DFT results

compound	symmetry	system	method	remark	result	lab value
HfTi3N4	C2/m	-	MACE-MPA-0 (machine-learned potential)	-	energy of formation -1.78 eV/atom	-
Li4Mg2SiSn	No. 35	Sb_Sn defect, substituted fraction x = 1/4	DFT (PBEsol)	-	lattice constant a 9.137 Å; lattice constant b 9.128 Å; lattice constant c 6.671 Å; mean distance from the doped site to its 14 nearest neighbours 3.095 Å; change in volume per atom 0.501 %	-
C54 titanium digermanide(100)	No. 70	d_slab = 7.4 Å	DFT-LDA	-	mean distance to the nearest neighbour 2.521 Å; distance between the film's outermost nuclei 6.192 Å; shortest distance between two atoms 2.499 Å	-
intermetallic Pt2Sn3	No. 194	V_Sn^{×} defect (10-fold site), Pt-rich case, periodic cell with 30 atoms	DFT (PBEsol)	-	defect formation energy 0.70 eV	-
CrCo3O8	R-3m	-	DFT-LDA	-	density of states within about 0.4 eV of the Fermi level 0.829 states/eV per atom; spin polarisation near the Fermi level -2.36 %; largest spin moment on one atom 1.215 μB	-
InGa2N3	Cm	neutral Ga vacancy (site 1 of 4), 24-atom cell, from the pure elements	PET-OMat-S (machine-learned potential)	-	defect formation energy 7.14 eV	-
InGa4Sb5	Cm	Zn substituting for Ga (site 3 of 4), 1 in 12	PET-MAD-S 1.6 (machine-learned potential)	-	substitution energy 0.23 eV	-
scandium aluminum nitride Sc2AlN3	No. 164	(10-10) facet, d_slab = 5.4 Å	PW91	-	ionization energy 5.01 eV	-
ScBSe3	No. 119	Co_B defect, biaxially strained by -1.5% in the ordered crystal's own (001) plane, 1 out of 5	DFT-LDA	doubtful: it includes the strain energy of another functional's geometry	substitution energy -0.31 eV	-
beryllium cadmium oxide Be3CdO4	No. 6	-	HSE06@PBE	-	theoretical widest gap near the Fermi level 3.395 eV; theoretical gap between filled and empty levels 3.395 eV	-
antifluorite magnesium stannide(110)	No. 225	d_slab = 11.9 Å	PBE+D3(BJ)	doubtful: it includes the strain energy of another functional's geometry	surface energy 0.84 J/m2	-
SiO2 (silicon dioxide)	No. 33	(010) facet, d_slab = 14.1 Å	HSE06@PBE	-	electron affinity 3.72 eV	SiO2 (amorphous): electron affinity 0.9 eV (300 K, approximate)
cobalt copper sulfide CoCu2S4	No. 74	-	SevenNet-0 (machine-learned potential)	-	volume 16.0 Å³/atom	-
WMoIrCo5	Amm2	-	DFT-LDA	doubtful: it includes the strain energy of another functional's geometry	energy of formation -0.17 eV/atom	-
Hf2SSeTe2	No. 156	Cl_S defect, substituted fraction x = 1/4	SevenNet-0 (machine-learned potential)	doubtful: it includes the strain energy of another functional's geometry	substitution energy -0.14 eV	-
intermetallic AuCuSn2	No. 146	V_Cu^{×} defect (site 2 of 3), 24-atom supercell	revPBE	-	density of states within about 0.4 eV of the Fermi level 0.379 states/eV per atom	-
orthorhombic Sb2Se3	Pnma	-	r²SCAN+D3(BJ)	-	energy of formation -0.29 eV/atom	formation enthalpy -127.7 kJ/mol (298 K)
OsO3 (osmium trioxide)	No. 221	N_O defect, substituted fraction x = 1/24	DFT (PBEsol)	-	density of states within about 0.4 eV of the Fermi level 0.366 states/eV per atom	-
anatase hafnia	-	V_Hf^{×} defect, 30-atom supercell	DFT (PBEsol)	-	theoretical widest gap near the Fermi level 4.029 eV; theoretical gap between filled and empty levels 0.222 eV	HfO2 (phase not stated): band gap 6.0 eV (gate oxide)
Hf3S5Se	No. 156	-	r²SCAN+D3(BJ)	-	lattice constant a 3.641 Å; lattice constant c 17.77 Å	-
ordered Al0.2Sc0.8N(100)	No. 87	d_slab = 10.4 Å	DFT (PBEsol)	-	ionization energy 3.72 eV	-
magnesium cadmium mercury selenide MgCd2HgSe4	No. 25	-	MACE-MPA-0 (machine-learned potential)	-	energy of formation -0.68 eV/atom	-
tantalum tin selenide TaSnSe4	No. 10	Bi_Sn defect, substituted fraction x = 1/4	optB88-vdW	doubtful: it includes the strain energy of another functional's geometry	substitution energy 0.25 eV	-
intermetallic NiFe	-	(101)-oriented film, about 10 Å thick, with platinum in place of the outermost iron	DFT (PBE)	-	density of states within about 0.2 eV of the Fermi level 0.826 states/eV per atom; spin polarisation near the Fermi level -46.22 %; largest spin moment on one atom 2.733 μB	-